Simulation summary

[optB88-vdW//rev-vdW-DF2] the reaction Ru(C6H6)(chd)* → Ru(C6H6)* + chd* on Ru(0001) precovered with 1.3 chd per nm², 1.59 nm² cell, chd: 1,3-cyclohexadiene (remark: the same calculation in rev-vdW-DF2 missed its lab check on clean surfaces' barriers; the search may have missed a lower arrangement of the layer; only an estimate, as no saddle converged): activation barrier from the adsorbed reactant = 3.21 eV, energy of the transition state relative to the gas-phase reactant = 1.97 eV
[optB88-vdW//rev-vdW-DF2] CH3CHCH2* → CH2CHCH2* + H* step on the Si-terminated RhSi(011) slab (MnP prototype, axes b < a < c) (remark: the same calculation in rev-vdW-DF2 missed its lab check): activation barrier from the adsorbed reactant = 0.70 eV, energy of the transition state relative to the gas-phase reactant = -0.33 eV
[optB88-vdW//rev-vdW-DF2] SiBrCl* dissociation to SiCl* + Br* over the hexagonal MoSi2(10-11) surface with Si termination (remark: the same calculation in rev-vdW-DF2 missed its lab check; the surface itself rearranges): activation barrier from the adsorbed reactant = 0.37 eV
[RPBE//rev-vdW-DF2] reaction NbH2Cp2* → NbHCp2* + H* on Si-terminated NbSi2(10-12): activation barrier from the adsorbed reactant = 0.46 eV
[RPBE//rev-vdW-DF2] the reaction MoO2(acac)2* → MoO2(CH3C(O)CC(CH3)O)(acac)* + H* on Mo(110), acac: acetylacetonate: activation barrier from the adsorbed reactant = 0.70 eV, energy of the transition state relative to the gas-phase reactant = -2.04 eV
[RPBE//rev-vdW-DF2] decomposition of surface-bound Ni(CH2CHCH2)(CH2CCH2) to surface-bound Ni(CH2CHCH2) and CH2CCH2 on silicon-terminated NiSi2(111): activation barrier from the adsorbed reactant = 0.67 eV
[RPBE//rev-vdW-DF2] elementary step Si2H6* → SiH3SiH2* + H* on the Si-terminated (111) surface of CoSi2 at a preadsorbed Si coverage of 16.1 nm⁻², A = 1.12 nm² (remark: the reactant is unbound in this method, so this means little): activation barrier from the adsorbed reactant = 0.66 eV
[RPBE//rev-vdW-DF2] reaction Al(CH3)* → Al* + CH3* on Al-terminated γ-TiAl(110) (remark: may include the slab's own magnetism): activation barrier from the adsorbed reactant = 1.28 eV
[r²SCAN+rVV10//rev-vdW-DF2] reaction cyclo[CCCHCHCHCH]* → CCHCHCHCHC* on Si-terminated C54-TiSi2(111) (remark: the same calculation in rev-vdW-DF2 missed its lab check; the surface itself rearranges; a much lower path may exist): activation barrier from the adsorbed reactant = 2.26 eV
[r²SCAN+rVV10//rev-vdW-DF2] the reaction Zn(Me-amd)* → Zn* + Me-amd* on Ni(111), Me-amd: N,N'-dimethylacetamidinate (remark: the same calculation in rev-vdW-DF2 missed its lab check): activation barrier from the adsorbed reactant = 0.13 eV
[RPBE//rev-vdW-DF2] surface reaction Ir(CH2CHCH)(CO)3_ads → Ir(CO)3_ads + CH2CHCH_ads at the Al/Ir-terminated (110) surface of IrAl: activation barrier from the adsorbed reactant = 0.40 eV
[RPBE//rev-vdW-DF2] reaction Rh(cod)(Cp)* → Rh(cyclo[CCHCHCHCH])(cod)* + H* on Rh(111) precovered with 3.8 NH per nm², 1.57 nm² cell, cod: 1,5-cyclooctadiene (remark: the reactant is unbound in this method, so this means little): activation barrier from the adsorbed reactant = 0.80 eV
[optB88-vdW//rev-vdW-DF2] the reaction AlI2* → AlI* + I* on Al/Sc-terminated Al3Sc(111) (remark: the same calculation in rev-vdW-DF2 missed its lab check): activation barrier from the adsorbed reactant = 0.09 eV
[r²SCAN+rVV10//rev-vdW-DF2] surface reaction CH3NH_ads → CH3_ads + NH_ads at the N/Ti-terminated (100) surface of TiN (remark: the same calculation in rev-vdW-DF2 missed its lab check): activation barrier from the adsorbed reactant = 2.46 eV
[optB88-vdW//rev-vdW-DF2] MoO2NCl(ad) → MoO2Cl(ad) + N(ad) on β-Mo2N(001) (Mo/N-terminated) (remark: the same calculation in rev-vdW-DF2 missed its lab check): activation barrier from the adsorbed reactant = 0.83 eV
[rev-vdW-DF2] reaction CH3NH2* → CH2NH2* + H* on Si-terminated ZrSi2(021) (axes c < a < b) (remark: this method missed its lab check): activation barrier from the adsorbed reactant = 1.17 eV, energy of the transition state relative to the gas-phase reactant = 0.09 eV
[optB88-vdW//rev-vdW-DF2] dissociation step *CH3CH → *CH3 + *CH on the (111) facet of Ir (remark: the same calculation in rev-vdW-DF2 missed its lab check): activation barrier from the adsorbed reactant = 0.97 eV
[optB88-vdW//rev-vdW-DF2] SiBr2CH3* dissociation to SiBrCH3* + Br* over Si-terminated HfSi(210) (lattice constants b < c < a) (remark: the same calculation in rev-vdW-DF2 missed its lab check): activation barrier from the adsorbed reactant = 0.06 eV
[rev-vdW-DF2] C2H4(ad) → 2 CH2(ad) on RuSi(110) (CsCl type, Ru/Si-terminated) (remark: this method missed its lab check): activation barrier from the adsorbed reactant = 2.01 eV, energy of the transition state relative to the gas-phase reactant = 1.03 eV
[RPBE//rev-vdW-DF2] dissociation of adsorbed Co(CH3C(O)CHC(CH2)O) into adsorbed Co and adsorbed CH3C(O)CHC(CH2)O on Co/Si-terminated CoSi(100) (remark: DFT didn't follow the whole path): activation barrier from the adsorbed reactant = 1.16 eV
[rev-vdW-DF2] Cl abstraction from SiClN(C(CH3)(NCH3))(CH3)* by the Si-terminated IrSi(011) surface (lattice constants b < a < c) to give SiN(C(CH3)(NCH3))(CH3)* and Cl* (remark: this method missed its lab check; the saddle has no imaginary mode on a rigid slab): activation barrier from the adsorbed reactant = 0.50 eV
[rev-vdW-DF2] HI* → H* + I* on W(110) (remark: this method missed its lab check; the saddle is mainly another motion than the bond's breaking): activation barrier from the adsorbed reactant = 0.02 eV, energy of the transition state relative to the gas-phase reactant = -0.83 eV
[RPBE//rev-vdW-DF2] the reaction Ti(CH3)Cp2* → TiCp2* + CH3* on Al-terminated Al3Ti(110) (remark: only an estimate, as no saddle converged; the top lies below the separated reactants or products): activation barrier from the adsorbed reactant = 0.06 eV
[r²SCAN+rVV10//rev-vdW-DF2] the reaction acac* → CH3C(O)CHC(CH2)O* + H* on Al-terminated θ-CuAl2(001), acac: acetylacetonate (remark: the same calculation in rev-vdW-DF2 missed its lab check; the surface itself rearranges): activation barrier from the adsorbed reactant = 1.30 eV
[r²SCAN+rVV10//rev-vdW-DF2] *BBB → *B2 + *B on the Al/Rh-terminated RhAl(110) facet (remark: the same calculation in rev-vdW-DF2 missed its lab check; the barrier may be too low, as DFT didn't follow the whole path): activation barrier from the adsorbed reactant = 1.19 eV
[RPBE//rev-vdW-DF2] SiI(ads) → I(ads) + Si(ads) on δ-Ni2Si(100) (Ni-terminated, cell axes b < a < c) (remark: a bond is so stretched that an adsorbate may be little more than its pieces): activation barrier from the adsorbed reactant = 0.18 eV
[r²SCAN+rVV10//rev-vdW-DF2] the reaction C2H6* → C2H5* + H* on Cu(111) (remark: the same calculation in rev-vdW-DF2 missed its lab check): activation barrier from the adsorbed reactant = 1.37 eV, energy of the transition state relative to the gas-phase reactant = 1.09 eV
[r²SCAN+rVV10//rev-vdW-DF2] surface reaction CH3C(CH)NC(CH3)N_ads → CH3C(CH)N_ads + CH3CN_ads at the Al/Ni-terminated (110) surface of NiAl (remark: the same calculation in rev-vdW-DF2 missed its lab check): activation barrier from the adsorbed reactant = 1.37 eV
[optB88-vdW//rev-vdW-DF2] splitting of chemisorbed SiH2F into adsorbed SiHF and a hydrogen adatom on Si-terminated WSi2(112) with the tetragonal structure (remark: the same calculation in rev-vdW-DF2 missed its lab check): activation barrier from the adsorbed reactant = 0.58 eV
[optB88-vdW//rev-vdW-DF2] reaction Sc(acac)* → Sc(CH3C(O)CHC(CH2)O)* + H* on Sc/Si-terminated ScSi(010) (axes c < a < b), acac: acetylacetonate (remark: the same calculation in rev-vdW-DF2 missed its lab check; the program warned about an electronic state; the barrier may be too low, as DFT didn't follow the whole path): activation barrier from the adsorbed reactant = 0.81 eV
[optB88-vdW//rev-vdW-DF2] the reaction CCHCHCHCC* → CHCHCHC* + C2* on Al-terminated RuAl(100) (remark: the same calculation in rev-vdW-DF2 missed its lab check): activation barrier from the adsorbed reactant = 0.76 eV